α-cristobalite SiO2(101) with 4.9 single silanols per nm², band of the O-H stretch of OH bonded to Hf and Zn (one mode per cell) at the reacting site after the step Hf-O-H* + ZnEt2 → Hf-O-ZnEt* + C2H6 (earlier: HfCl4 binds at O-H and loses Cl as HCl, then H2O replaces the grafted group's Cl with OH, releasing HCl (three times)), 1.6 nm² cell / GGA-PBEsol (remark: not checked against measurements; another conformer than in r2SCAN+rVV10; the product may have lower forms) / infrared intensity (per cell, field normal to the surface): 50 km/mol
V2N (space group P-31m), Sn migration by the vacancy mechanism, on V's site, paired with a vacancy of V / optB86b-vdW on r2SCAN geometries (remark: not checked against measurements; the host rearranges differently round the pair and the lone vacancy) / solute-vacancy binding energy (positive if they attract): 1.47 eV
OsAl (space group Pm-3m), free-standing 1.17 nm diameter [100] nanowire, 24 atoms per repeat, as Al12Os12 / r²SCAN / share of the bulk's bonds lost in the ideal cut (bonds of up to 3.12 Å): 22 % / share of undercoordinated atoms in the ideal cut: 67 %
gallium nitride, pair made of Ge substituting for Ga and a native N interstitial (Ge_{Ga}–N_{i}), total spin moment of 2 μB in the +2 charge state and 1 μB in the +1 charge state / HSE (remark: the pair isn't bound at some charges; the carrier changes its orbital on the way; from an extrapolated curve; such barriers missed their lab check, and real ones can be far lower) / classical capture barrier from the configuration-coordinate curves (electron capture at charge +2): 0.38 eV
the transition state of the gas-phase protolysis Pt(NH2)2F4 + NH3 → Pt(NH2)3F3 + HF, singlet path / ωB97X-D3(BJ) / magnitude of the imaginary frequency: 574 cm-1 / total Hirshfeld charge on the first reactant's atoms: -0.23 e
amorphous multicomponent oxide with In, Ga and Zn cations in a mole ratio of 1:4:1, O atom (bonded to 1 In and 2 Ga; 3.98 Å from the defect) at an O vacancy holding one H (charge -1; as H on metal; the missing O was bonded to 1 In and 3 Ga; nearest metals Ga at 1.8 Å, Ga at 2.0 Å, In at 2.5 Å, Ga at 2.5 Å and Ga at 3.1 Å) / LAK on r2SCAN geometries (remark: such values missed their lab check; a learned potential made the glass; metals trap two of the electrons, and in HSE06 such forms are almost never as stable as charge +1) / quadrupole coupling C_Q of ¹⁷O: 4.61 MHz
diffusion of the Mo vacancy along the coincidence interface of tetragonal MoSi2(110) with Ti(0001), 4:9 surface unit cells, twist angle 0.1°, in-plane strain in Ti of 2.8% and 2.5% / GGA-PBEsol (remark: the same calculation in r2SCAN missed its lab check; an idealized interface; metastable, as the host can rebuild around the defect) / migration barrier (along [-111]): 3.47 eV / migration barrier (in the plane, perpendicular to [-111]): 3.47 eV / migration barrier in the easiest direction minus the bulk's: -2.15 eV / migration barrier in the easiest direction minus the bulk's, plus the segregation energy: -4.47 eV
TS for the homogeneous vapor-phase exchange of ligands that converts BBr3 and BCl3 into BBr2Cl and BBrCl2, 2-step reaction in the singlet state, step 1 / ωB97X-D3(BJ) / B-Br distance (bond that the reaction breaks): 2.02 Å / B-Br Mayer bond order (bond that the reaction breaks): 0.99 / B-Cl distance (bond that the reaction breaks): 1.87 Å / B-Cl Mayer bond order (bond that the reaction breaks): 0.95 / B-Cl distance (bond that the reaction forms): 2.17 Å / B-Cl Mayer bond order (bond that the reaction forms): 0.57
the gas-phase dissociative ionization e⁻ + SnCl3(O2CH) → SnCl3⁺ + O2CH + 2 e⁻ / CCSD(T)//ωB97X-D3(BJ) (remark: not checked against measurements) / thermochemical threshold energy at 0 K: 12.48 eV
one-electron reduction of aqueous [WO2F2(H2O)2] to [WOF2(OH)2]⁻ and H2O / ωB97M-V/C-PCM//B3LYP-D4 with no outer waters and a literature proton hydration energy (remark: the same calculation in ωB97M-V/SMD missed its lab check) / standard reduction potential vs SHE: -0.28 V
Me-amd adsorbed on Co/Si-terminated CoSi2(110), Me-amd: N,N'-dimethylacetamidinate / rev-vdW-DF2 / net Bader charge on the adsorbate: -0.64 e / work function change on adsorption (one adsorbate per 1.21 nm²): -1.17 eV / highest harmonic wavenumber of the adsorbate: 3069 cm-1
reactant complex of the gas-phase protolysis Ta((CH3)3CN)(N(CH3)2)3 + N2H4 → Ta((CH3)3CN)(N(CH3)2)2(NH2NH) + HN(CH3)2, S = 0 / r2SCAN-D4//ωB97X-D3(BJ) (remark: not checked against measurements) / enthalpy at 298 K relative to the separated reactants: -46.6 kJ/mol
the reaction H2O2* → 2 OH* on Mo(110) precovered with 8.9 Cl per nm², 1.12 nm² cell / harmonic transition-state theory on r2SCAN+rVV10//rev-vdW-DF2 (remark: the same calculation in rev-vdW-DF2 missed its lab check on clean surfaces' barriers; the layer rearranges into a higher form than its reference, and a lower one may exist; the barrier may be too high, as the path starts above the reactants' lowest state; the saddle is mainly another motion than the bond's breaking) / log10 of the backward rate constant in s⁻¹ (300 °C, per site at unit coverages): -37.5
reaction NiCp(NO)* → Ni(cyclo[CCHCHCHCH])(NO)* + H* on Ni/Si-terminated NiSi(010) (axes b < a < c) / harmonic transition-state theory on r2SCAN+rVV10//rev-vdW-DF2 (remark: the same calculation in rev-vdW-DF2 missed its lab check on barriers) / log10 of the forward rate constant in s⁻¹ (200 °C): -0.6 / log10 of the forward rate constant in s⁻¹ (300 °C): 1.7 / log10 of the forward rate constant in s⁻¹ (400 °C): 3.3 / log10 of the reaction probability per collision from the gas (300 °C): 0.0
niobium (space group Im-3m), free-standing (110) nanofilm (thickness 1.17 nm), 5-atomic-layer slab, ordered F adsorption on the top side at a coverage of 6.4 × 10¹⁴ atoms/cm², conduction along [1-1-1] at 300 K / r²SCAN (remark: not checked against measurements) / ballistic conductance per width (Fermi level shifted by -0.2 eV): 18.2 G₀/nm / ballistic conductance per width (Fermi level shifted by -0.1 eV): 17.4 G₀/nm / ballistic conductance per width (Fermi level shifted by +0.1 eV): 15.8 G₀/nm / ballistic conductance per width (Fermi level shifted by +0.2 eV): 14.9 G₀/nm
gaseous Sn(CH3O)2(CH3)2 / ωB97X-D3(BJ) / dipole moment: 1.58 D
amorphous InZnO_x (In/Zn = 1/1), In atom (bonded to 6 O; 3.44 Å from the defect) at an O vacancy with one H 2.3 Å away (charge -1; as H on metal; the missing O was bonded to 1 In and 3 Zn; the metals nearest to the vacant site are In at 1.5 Å, Zn at 1.7 Å, Zn at 1.9 Å, Zn at 2.4 Å and Zn at 3.4 Å) / HSE06 on r2SCAN geometries (remark: such values missed their lab check, which had only other elements; a learned potential made the glass; it may ionize in a larger cell; metals trap two of the electrons, and in HSE06 such forms are almost never as stable as charge +1) / quadrupole coupling C_Q of ¹¹⁵In: 266 MHz
O vacancy in the near-interface region of Al-doped HfO2/SiO2 on Si(001), 0.2 Å into the amorphous HfO2 from interface 3, the second interface of SiO2 with HfO2, total charge +1, reaction: H in the O vacancy → the vacancy + H on a nearby anion / HISS (remark: one path at one site in one model; an end point may not be fully relaxed; more than one step, with one saddle converged; not checked against measurements) / forward barrier: 2.26 eV
In2O3 in the amorphous phase, O atom (bonded to 4 In; to 3 In without the defect; 2.19 Å from the defect) at interstitial H (charge -1; as a hydroxyl; nearest metals In at 2.4 Å, In at 2.6 Å, In at 2.6 Å, In at 2.9 Å and In at 2.9 Å) / r²SCAN (remark: such values missed their lab check; a learned potential made the glass; it may ionize in a larger cell; metals trap two of the electrons, and in HSE06 such forms are almost never as stable as charge +1; includes a lasting rearrangement of the glass) / quadrupole coupling C_Q of ¹⁷O: -3.11 MHz / field-gradient asymmetry η: 0.69
β2 phase of the otherwise clean InAs(001)-(2×4) surface, reaction AsH3(g) + Cl* → AsH2* + HCl(g) (exchange with a surface group; the molecule's H atom bonds to the surface group's Cl atom, and the rest of the molecule stays on the surface) at a surface In atom at the trench's edge, H on an adjacent As, 2.96 nm² surface cell / HSE06-D3(BJ)//r2SCAN+rVV10 (remark: not checked against measurements; the barrier may be largely the molecule's release from another site) / activation barrier (from the adsorbed state): 1.53 eV / transition-state energy (relative to the separated reactants): 0.71 eV / reverse barrier (from the adsorbed products): 0.94 eV
amorphous In-Ga oxide (In:Ga = 1:2), O atom (bonded to 1 In and 2 Ga at 1.82 to 2.03 Å), defect-free, quenched sample 8 / r²SCAN (remark: such values missed their lab check; a learned potential made the glass) / quadrupole coupling C_Q of ¹⁷O: 5.43 MHz / field-gradient asymmetry η: 0.04
gaseous ethylene glycol, O atom (bonded to H and C; O-C 1.42 Å), isolated molecule / all-electron r2SCAN ΔSCF on r2SCAN+rVV10 geometries / core-level O 1s binding-energy shift (relative to O bonded to 2 H in gaseous H2O): -1.25 eV
gas-phase reaction AlH3(py) → AlH3 + pyridine, py: pyridine / a collision-limit estimate on r2SCAN-D4//PBE0-D3(BJ) (remark: not checked against measurements) / log10 of an upper bound on the high-pressure rate constant in s⁻¹ (200 °C): 2.6 / log10 of an upper bound on the high-pressure rate constant in s⁻¹ (300 °C): 5.1 / log10 of an upper bound on the high-pressure rate constant in s⁻¹ (400 °C): 6.9
cubic BAs (space group F-43m), As on B's site next to Si on B's site, charge -1, atom: Si with 5 As at 2.27 to 2.52 Å, part of the defect / PBEsol ΔSCF on r2SCAN geometries (remark: such values missed their lab check; one k-point can split like atoms by about 0.3 eV; the frozen core may make Si's shifts 10 to 20% too large; less sure, as charge may have moved towards the hole) / core-level Si 2p binding-energy shift (relative to Si on B's site at charge +1): -1.38 eV
m-hafnium oxide, pair made of Ba substituting for Hf and Zr substituting for Hf (BaHf–ZrHf), charge -1, spin 1/2, about C1 symmetry, nucleus: Zr with 7 O at 1.93 to 2.28 Å, part of the defect, 4.68 Å from the atom with the most spin / r2SCAN on HSE06 geometries (remark: this charge is never the stable one; the isotropic part lacks core polarization; in a test radical the isotropic part was over 25% off the all-electron value) / axial ⁹¹Zr hyperfine coupling b (A∥ = a + 2b): -0.08 MHz
silicon (100)-(2×1) with a single fluorine on each dimer atom, etch step F(g) → F (on its neighbour Si), with the surface's Si-Si parted (the first reaction of F• near the Si-Si dimer bond of (*O)(*Si)(*SiF)SiF; O inserted in one of its back bonds), 1.18 nm² surface cell / HSE06-D3(BJ)//r2SCAN+rVV10 (remark: not checked against measurements; its electronic state is in doubt) / reaction energy (from the separated reactants to the product): -3.39 eV
adsorbed SiH3SiHSiH3 on CoSi(100) (mixed Co/Si termination, Cl precoverage 8.5 nm⁻²), surface cell area 1.17 nm² / r2SCAN+rVV10//rev-vdW-DF2 (remark: the same calculation in rev-vdW-DF2 missed its lab check on clean surfaces; the surface itself rearranges; the layer rearranges into a higher form than its reference, and a lower one may exist; the slab's lower magnetic state isn't used) / formation energy (against SiH4(g) and H2(g)): 0.00 eV / change in adsorption energy from the clean surface (positive if weaker): 3.95 eV
wurtzite GaN with Be on 4.17% of the cation sites and Ti on 4.17% of the cation sites, stress-free, one quasi-random Ga44Be2Ti2N48 cell, uniform polarization reversal through the layered hexagonal structure / LDA (remark: not checked against measurements) / switching barrier: 429.6 meV per formula unit / energy of the reversed state relative to the start, with the dopants left in place: -0.9 meV per formula unit / spontaneous polarization (half the charge switched along c): 136.9 μC/cm²
β-PbF2(111), reaction Pb* + pyridine(g) → Pb(py)* (py = pyridine) at a top Pb atom (originally bonded to 7 F), 1.35 nm² cell / ωB97M-V//r2SCAN+rVV10 (remark: not checked against measurements) / reaction energy of the ligand's uptake: -0.62 eV
(0001)-oriented β-Si3N4 with surface concentrations of 6.0 × 10¹⁴ NH2/cm² and 6.0 × 10¹⁴ NH/cm², surface N atom (bonded to 2 H and Si, and to Fe of the adsorbate; donating an H bond to N; level with the adsorbate-free surface's top heavy atom) beside the adsorbed product of the step Fe(CO)5 → Fe(CO)4* + CO, adsorption density 0.67 nm⁻² / r2SCAN+rVV10 (remark: the product may have lower forms) / bond length N-H: 1.02 Å / bond length N-Si: 1.79 Å / bond length N-Fe (to the adsorbate): 2.09 Å / hydrogen-bond length from H to its acceptor (donated to N): 1.98 Å
Zn4SeS3 (space group P-43m), Sn substituting for Zn (SnZn), alloy with ordered site occupancies, growth conditions best suited to forming the defect, μ_Sn − μ_Sn(elemental) = 0 eV, μ_Zn − μ_Zn(elemental) = -0.79 eV / r2SCAN with HSE06 band edges (remark: not checked against measurements) / formation energy with Fermi level at valence band top (charge +2): -1.23 eV / formation energy with Fermi level at valence band top (charge +1): 0.11 eV / formation energy with Fermi level at valence band top (charge 0): 1.65 eV / formation energy with Fermi level at valence band top (charge -1): 5.01 eV / formation energy with Fermi level at valence band top (charge -2): 8.46 eV / formation energy with Fermi level in mid gap: 1.62 eV
amorphous InGaO_x (In/Ga = 1/1), In atom (bonded to 5 O; to 6 O without the defect; 2.63 Å from the defect) at an O vacancy (charge 0; the missing O was bonded to 3 In and 1 Ga; nearest metals Ga at 1.6 Å, In at 2.1 Å, In at 2.3 Å, In at 2.6 Å and In at 3.2 Å) / HSE06 on r2SCAN geometries (remark: such values missed their lab check, which had only other elements; a learned potential made the glass) / quadrupole coupling C_Q of ¹¹⁵In: 238 MHz